Computed values

According to HSE06-D3(BJ) on r²SCAN+rVV10 geometries, one Ar atom on free-standing graphene with a six-atom hole (one ring) (remark: r2SCAN+rVV10 missed its lab check on the few such cases measured; partly strain, at r2SCAN+rVV10's lattice constant) has a ΔE (free gas → permeation TS) of 0.39 eV and an energy difference between the permeation transition state and the physisorbed state of 0.51 eV.

According to rev-vdW-DF2 on r²SCAN+rVV10 geometries, one He atom on free-standing pristine monolayer 1T-HfS2 (remark: r2SCAN+rVV10 missed its lab check on the few such cases measured; bonds of the sheet break open; partly strain, at r2SCAN+rVV10's lattice constant) has a ΔE (free gas → permeation TS) of 3.31 eV and an energy difference between the permeation transition state and the physisorbed state of 3.33 eV.

At the r²SCAN+rVV10 level, one H2 molecule on free-standing graphene with a divacancy whose 4 rim atoms are replaced by N (remark: r2SCAN+rVV10 missed its lab check on the few such cases measured; one such state, which may not be the lowest) shows an energy relative to the free gas (dissociated and chemisorbed) of -3.17 eV.

At the RPBE-D3(0) on r²SCAN+rVV10 geometries level, one Xe atom on free-standing monolayer h-BN with a six-atom hole (one ring) whose 6 rim atoms each carry one H (remark: r2SCAN+rVV10 missed its lab check on the few such cases measured; partly strain, at r2SCAN+rVV10's lattice constant) shows a ΔE (free gas → permeation TS) of 2.54 eV and an energy difference between the permeation transition state and the physisorbed state of 2.69 eV.

According to HSE06-D3(BJ) on r²SCAN+rVV10 geometries, one Ne atom on free-standing graphene with a divacancy (remark: r2SCAN+rVV10 missed its lab check on the few such cases measured; partly strain, at r2SCAN+rVV10's lattice constant) has a ΔE (free gas → permeation TS) of 6.06 eV and an energy difference between the permeation transition state and the physisorbed state of 6.09 eV.

According to r²SCAN+rVV10, one CO molecule on a suspended pristine bilayer of hexagonal SiO2 (remark: r2SCAN+rVV10 missed its lab check on the few such cases measured) has a ΔE (free gas → permeation TS) of 0.64 eV, an E(physisorbed system) − E(clean surface) − E(free adsorbate) of -0.124 eV, an energy of the local minimum inside the opening referenced to the gas-phase species of -0.056 eV, an energy difference between the permeation transition state and the physisorbed state of 0.76 eV and a barrier Eb from the well in the pore to the highest-energy point of the transit of 0.69 eV.

At the rev-vdW-DF2 on r²SCAN+rVV10 geometries level, one Ar atom on free-standing monolayer 1H-WS2 with two S vacancies, one in each face and as close as they can be (remark: r2SCAN+rVV10 missed its lab check on the few such cases measured; bonds of the sheet break open; new bonds form within the sheet; an electronic state is unsure; partly strain, at r2SCAN+rVV10's lattice constant) shows a ΔE (free gas → permeation TS) of 7.68 eV and an energy difference between the permeation transition state and the physisorbed state of 7.83 eV.

According to HSE06-D3(BJ) on r²SCAN+rVV10 geometries, one Ar atom on free-standing monolayer h-BN with a four-atom hole (one N and its three neighbours) whose 6 rim atoms each carry one H (remark: r2SCAN+rVV10 missed its lab check on the few such cases measured; partly strain, at r2SCAN+rVV10's lattice constant) has a ΔE (free gas → permeation TS) of 1.81 eV and an energy difference between the permeation transition state and the physisorbed state of 1.93 eV.

According to r²SCAN+rVV10, one HF molecule on free-standing monolayer 1H-WS2 with two S vacancies, one in each face and as close as they can be (remark: r2SCAN+rVV10 missed its lab check on the few such cases measured; one such state, which may not be the lowest) has an energy relative to the free gas (dissociated and chemisorbed) of -0.84 eV.

At the r²SCAN+rVV10 level, one CH4 molecule on free-standing monolayer h-BN with a ten-atom hole (two fused rings) whose 8 rim atoms each carry one H (the relaxed defect's two sides differ, and one is called the upper) (remark: r2SCAN+rVV10 missed its lab check on the few such cases measured) shows a ΔE (free gas → permeation TS) of 0.36 eV, an adsorption energy (in its physisorption well on the upper side, negative if bound) of -0.136 eV, an adsorption energy (in its physisorption well on the way out below, negative if bound) of -0.142 eV and a barrier to pass through the sheet from its physisorption well on the upper side of 0.49 eV.

At the HSE06-D3(BJ) on r²SCAN+rVV10 geometries level, one Ne atom on free-standing monolayer h-BN with a ten-atom hole (two fused rings) whose 8 rim atoms each carry one H (the relaxed defect's two sides differ, and one is called the upper) (remark: r2SCAN+rVV10 missed its lab check on the few such cases measured; partly strain, at r2SCAN+rVV10's lattice constant) shows a ΔE (free gas → permeation TS) of 0.113 eV and a barrier to pass through the sheet from its physisorption well on the upper side of 0.139 eV.

According to RPBE-D3(0) on r²SCAN+rVV10 geometries, one He atom on free-standing graphene with a six-atom hole (one ring) whose 6 rim atoms each carry one H (remark: r2SCAN+rVV10 missed its lab check on the few such cases measured; partly strain, at r2SCAN+rVV10's lattice constant) has a ΔE (free gas → permeation TS) of 0.38 eV and an energy difference between the permeation transition state and the physisorbed state of 0.42 eV.

According to RPBE-D3(0) on r²SCAN+rVV10 geometries, the system of one He atom and an unsupported 1H-WS2 monolayer with one vacant S site in its upper face (remark: r2SCAN+rVV10 missed its lab check on the few such cases measured; partly strain, at r2SCAN+rVV10's lattice constant) has a ΔE (free gas → permeation TS) of 5.86 eV and a barrier to pass through the sheet from its physisorption well on the upper side of 5.90 eV.

According to RPBE-D3(0) on r²SCAN+rVV10 geometries, one H2 molecule on free-standing monolayer 1H-WSe2 with two Se vacancies, one in each face and as close as they can be (remark: r2SCAN+rVV10 missed its lab check on the few such cases measured; one such state, which may not be the lowest) has an energy relative to the free gas (dissociated and chemisorbed) of -0.26 eV.

At the rev-vdW-DF2 on r²SCAN+rVV10 geometries level, one Ne atom on free-standing monolayer 1T-HfS2 with one S vacancy in the upper face (remark: r2SCAN+rVV10 missed its lab check on the few such cases measured; partly strain, at r2SCAN+rVV10's lattice constant) shows a ΔE (free gas → permeation TS) of 3.49 eV and a barrier to pass through the sheet from its physisorption well on the upper side of 3.55 eV.

At the RPBE-D3(0) on r²SCAN+rVV10 geometries level, one He atom on free-standing monolayer 1H-MoS2 with one Mo vacancy (remark: r2SCAN+rVV10 missed its lab check on the few such cases measured; partly strain, at r2SCAN+rVV10's lattice constant) shows a ΔE (free gas → permeation TS) of 1.52 eV, an energy difference between the permeation transition state and the physisorbed state of 1.54 eV and a barrier Eb from the well in the pore to the highest-energy point of the transit of 0.75 eV.

According to r²SCAN+rVV10, one H2 molecule on free-standing monolayer 1H-MoS2 with one Mo vacancy (remark: r2SCAN+rVV10 missed its lab check on the few such cases measured; one such state, which may not be the lowest) has an energy relative to the free gas (dissociated and chemisorbed) of -1.02 eV.

According to HSE06-D3(BJ) on r²SCAN+rVV10 geometries, atomic helium (one atom) on a freestanding monolayer h-BN nanosheet with a single B-site vacancy (remark: r2SCAN+rVV10 missed its lab check on the few such cases measured; partly strain, at r2SCAN+rVV10's lattice constant) has a ΔE (free gas → permeation TS) of 1.78 eV and an energy difference between the permeation transition state and the physisorbed state of 1.80 eV.

According to RPBE-D3(0) on r²SCAN+rVV10 geometries, a single neon atom on a pristine suspended single-layer 1H-MoS2 membrane (remark: r2SCAN+rVV10 missed its lab check on the few such cases measured; partly strain, at r2SCAN+rVV10's lattice constant) has a ΔE (free gas → permeation TS) of 8.57 eV, an energy difference between the permeation transition state and the physisorbed state of 8.61 eV and a barrier Eb from the well in the pore to the highest-energy point of the transit of 0.002 eV.

At the rev-vdW-DF2 on r²SCAN+rVV10 geometries level, one Ar atom on pristine 2D SiO2 (freestanding hexagonal bilayer) (remark: r2SCAN+rVV10 missed its lab check on the few such cases measured; partly strain, at r2SCAN+rVV10's lattice constant) shows a ΔE (free gas → permeation TS) of 1.16 eV, an energy difference between the permeation transition state and the physisorbed state of 1.26 eV and a barrier Eb from the well in the pore to the highest-energy point of the transit of 1.06 eV.